First-principles data

When the (010) surface of In2GaP2As (Cm) (6.1 Å film) is calculated with r2SCAN meta-GGA, the surface formation energy is 0.7 J m⁻².